Computed values

PET-OMat-S (machine-learned potential) gives neutral Au_{Th} in ThAu2Al2 in #129 (30-atom simulation cell, with respect to the elemental phases) a defect formation energy of 3.36 eV. r²SCAN predicts that neutral V_{Ni} in CoPtNi in #156 (27-atom simulation cell, with respect to the elemental phases) (remark: doubtful: it includes the strain energy of another functional's geometry) has a defect formation energy of 1.25 eV. r²SCAN gives a neutral In-on-Cu antisite in AgCuIn4 in I422 (24-atom cell, from the pure elements) a defect formation energy of 0.34 eV. r²SCAN+rVV10 predicts that neutral V_{Pd} in CoPdNi in #156 (27-atom simulation cell, with respect to the elemental phases) (remark: doubtful: it includes the strain energy of another functional's geometry) has a defect formation energy of 1.24 eV. PET-MAD-S 1.6 (machine-learned potential) predicts that neutral H_{i} in ordered Hf0.2Ti0.8N in #166 (40-atom simulation cell, with respect to the elemental phases) has a defect formation energy of 1.74 eV. PET-OMat-S (machine-learned potential) gives neutral V_{Te} in PbSnSTe in #160 (28-atom simulation cell, with respect to the elemental phases) a defect formation energy of 1.70 eV. GGA-PBEsol gives neutral V_{Nb} in columbium in #229 (32-atom simulation cell, with respect to the elemental phases) a defect formation energy of 2.67 eV. Experimentally, Nb (bcc, Im-3m) has a vacancy formation energy of 2.75 eV. GGA-PBEsol predicts that neutral V_{Ga} in ordered Ga0.25In0.75N in #215 (32-atom simulation cell, with respect to the elemental phases) (remark: doubtful: it includes the strain energy of another functional's geometry) has a defect formation energy of 7.24 eV. PET-OMat-S+D3(BJ) (machine-learned potential) predicts that a neutral S vacancy (site 1 of 7) in W4S7Se in Pm (24-atom cell, from the pure elements) has a defect formation energy of 3.61 eV. r²SCAN gives neutral V_{Sc} (site 1 of 2) in Sc2Au2SnGe in #115 (24-atom simulation cell, with respect to the elemental phases) (remark: doubtful) a defect formation energy of 3.54 eV. PET-MAD-S 1.6 (machine-learned potential) gives neutral Pt_{S} (next to 3 Sn) in SnPtS2Se2 in #156 (24-atom simulation cell, with respect to the elemental phases) (remark: doubtful: it includes the strain energy of another functional's geometry) a defect formation energy of 1.77 eV. GGA-PBEsol predicts that neutral H_{i} in Y2ScAlO6 in #187 (30-atom simulation cell, with respect to the elemental phases) has a defect formation energy of 2.13 eV. GGA-PBEsol gives a neutral Ge vacancy (site 6 of 6) in SnGe6C in P3m1 (32-atom cell, from the pure elements) a defect formation energy of 1.88 eV. LDA predicts that neutral V_{Al} (site 2 of 4) in ordered AlSe0.75S0.25 in #156 (32-atom simulation cell, with respect to the elemental phases) (remark: doubtful: it includes the strain energy of another functional's geometry) has a defect formation energy of 2.54 eV. GGA-PBE gives neutral V_{N} (site 1 of 8) in ordered Ge0.5Si2.5N4 in #6 (28-atom simulation cell, with respect to the elemental phases) (remark: doubtful) a defect formation energy of 4.88 eV. LDA gives a neutral W-on-S antisite (next to 3 Mo) in WMoS2Te2 in P3m1 (24-atom cell, from the pure elements) (remark: doubtful: it includes the strain energy of another functional's geometry) a defect formation energy of 6.08 eV. PET-OMat-S+D3(BJ) (machine-learned potential) predicts that neutral V_{S} (site 1 of 4) in ordered W0.75Mo0.25S2 in #187 (48-atom simulation cell, with respect to the elemental phases) has a defect formation energy of 3.57 eV. GGA-PBE gives neutral Cd_{i} in cadmium(II) selenide in #36 (biaxially strained by -0.8% in the (11-20) plane, supercell of 32 atoms, cadmium-rich) (remark: doubtful: it includes the strain energy of another functional's geometry) a defect formation energy of 2.11 eV. LDA predicts that neutral V_{Ge} in rhombohedral germanium(II) selenide (32-atom simulation cell, Ge-rich chemical potentials) has a defect formation energy of 0.82 eV. GGA-PBE gives neutral C_{Si} in C4Si in #166 (70-atom simulation cell, C-rich chemical potentials) (remark: doubtful: it includes the strain energy of another functional's geometry) a defect formation energy of 1.50 eV. r²SCAN+D3(BJ) gives neutral V_{S} (next to 3 Sn) in SnPt3S2Se6 in #156 (36-atom simulation cell, with respect to the elemental phases) a defect formation energy of 1.82 eV. GGA-PBEsol gives neutral V_{Si} in Li2Ga2SiGe in #115 (24-atom simulation cell, with respect to the elemental phases) a defect formation energy of 1.40 eV. GGA-PBE predicts that neutral Cd_{Se} (site 1 of 2) in ordered CdS0.6Se0.4 in #8 (30-atom simulation cell, with respect to the elemental phases) has a defect formation energy of 3.35 eV. r²SCAN gives a neutral Ni vacancy in B20 NiSi in P213 (32-atom cell, Ni-rich) a defect formation energy of 1.04 eV. MEAM (force field) predicts that neutral V_{Al} (site 1 of 2) in dhcp aluminium in #194 (36-atom simulation cell, with respect to the elemental phases) has a defect formation energy of 0.65 eV. PET-OMat-S+D3(BJ) (machine-learned potential) predicts that a neutral Cu interstitial in WMoS4 in Pmma (24-atom cell, from the pure elements) has a defect formation energy of 0.90 eV. GGA-PBEsol gives neutral V_{P} (site 3 of 4) in Ga3P2As in #1 (24-atom simulation cell, with respect to the elemental phases) a defect formation energy of 3.17 eV. GGA-PBE gives a neutral In-on-Pt antisite in LaPt4In in F-43m (24-atom cell, from the pure elements) (remark: doubtful: it includes the strain energy of another functional's geometry) a defect formation energy of 1.21 eV. optB86b-vdW gives a neutral Bi vacancy in Au2Bi in Fd-3m (24-atom cell, Bi-rich) (remark: doubtful: it includes the strain energy of another functional's geometry) a defect formation energy of 1.44 eV. MS2 predicts that neutral V_{P} in boron subphosphide in #166 (28-atom simulation cell, P-rich chemical potentials) (remark: doubtful: it includes the strain energy of another functional's geometry) has a defect formation energy of 7.01 eV. PBE+D3(BJ) predicts that neutral V_{Te} (site 1 of 2) in Cd6S3SeTe2 in #156 (36-atom simulation cell, with respect to the elemental phases) (remark: doubtful: it includes the strain energy of another functional's geometry) has a defect formation energy of 0.60 eV. r²SCAN+D3(BJ)-ATM gives a neutral V vacancy (site 3 of 3) in NbVN2 in P-6 (36-atom cell, from the pure elements) a defect formation energy of 4.84 eV.